First-principles data

| Formula | Symmetry | System | Functional | Remark | Result |
|---|---|---|---|---|---|
| RuAgF6 (ruthenium silver fluoride) | R-3, #148 | -1.2% uniaxial strain along [0001] | r2SCAN | - | average volume per atom 14.4 A^3/atom |
| bismuth-IV | Cmce, #64 | -2.25% biaxial strain in the (010) plane | PBEsol | - | longest Bi–X distance (X = first-shell neighbor) 3.625 Å; out-of-plane strain ε_⊥ for the (010) orientation 2.442 % |
| W2Co3Cu intermetallic | R-3m, #166 | - | HSE12 | - | average volume per atom 12.7 A^3/atom |
| Li2CsICl2 | I-42m, #121 | - | PET-MAD-S 1.6 (machine-learned potential) | - | softest optical mode frequency at q = 0 (negative if unstable) 35.58 cm^-1 |
| C7H3ClN2O2 | P-1, #2 | +2.25% biaxial strain in the (001) plane | rVV10 | - | E_strain 0.650 meV/atom; average in-plane stress (tensile positive) 0.359 GPa |
| Zn3Sn3Se4Te2 | C2/m, #12 | - | HSE06 | doubtful: it includes the strain energy of another functional's geometry | formation enthalpy -0.29 eV per atom |
| CdGa2SiAs4 | I-42m | - | r2SCAN | - | direction-averaged hole mass m_h (harmonic mean) 0.126 mₑ; Voigt–Reuss–Hill shear modulus 40.93 GPa; Hill-averaged Young's modulus 102.7 GPa; single-crystal elastic constant C11 108.8 GPa; single-crystal elastic constant C12 49.65 GPa |
| SnGe7 (tin germanide) | P-4m2, #115 | - | SCAN | - | average volume per atom 24.2 A^3/atom |
| Hf4TeS | Amm2, #38 | - | HSE06 | doubtful: it includes the strain energy of another functional's geometry | formation enthalpy -0.80 eV per atom |
| ScGaO3 | C2/c | - | AM05 | - | calculated band gap 3.49 eV |
| Cr2SnC (chromium tin carbide) | R3m, #160 | - | HSE06 | - | softest optical mode frequency at q = 0 (negative if unstable) 89.34 cm^-1 |
| CBrAs | R3m, #160 | -1% biaxial strain in the (0001) plane | HSE06+D3 | - | lattice parameter a 6.915 Å; lattice parameter c 7.197 Å; ρ_calc 2.788 g cm⁻³; ⟨d_NN⟩ 1.698 Å; shortest bond length from As to its first coordination sphere 1.656 Å; longest As–X distance (X = first-shell neighbor) 1.656 Å |
| PoCl2 | P4/mmm, #123 | started as Pmmm | PBEsol+SOC | doubtful: it relaxed to a cell whose proportions differ from the given one's by over 8% | calculated band gap 0.00 eV |
| Hg5S3Se2 | Cm | - | Stillinger-Weber (force field) | - | bulk modulus 61 GPa |
| Zr5MoCu2 intermetallic | I4/mmm, #139 | - | PBEsol | - | calculated band gap 0.00 eV |
| SrCaY4O8 | F-43m | -1.6% biaxial strain in the (001) plane | PET-MAD-S 1.6 (machine-learned potential) | - | average volume per atom 16.1 A^3/atom |